Q: What does HSE06 at r²SCAN's lattice give for B on Si's site next to Pt on Si's site in diamond cubic Si (space group Fd-3m) (charge 0, Cs but nearly C3v symmetry, local vibrational mode: the 2nd highest of 2)?
A: The ω_harm (64-site cell, 1 k-point) is 569 cm^-1.

Q: What does r²SCAN+rVV10 give for the band of the wag of CH2 bonded to C and N (2 modes per cell) at the reacting site after the step O-H* + O-Hf(NEtMe)3* → (O)2Hf(NEtMe)2* + HNEtMe (earlier: Hf(NEtMe)4 binds at O-H and loses NEtMe as HNEtMe) on amorphous SiO2 surface carrying 4.1 × 10¹⁴ OH/cm² (1.5 nm² cell) (remark: such values missed their lab check in r2SCAN+rVV10; one small patch, and a learned potential made the glass; the product may have lower forms)?
A: The intensity-weighted mean harmonic frequency is 1367 cm^-1.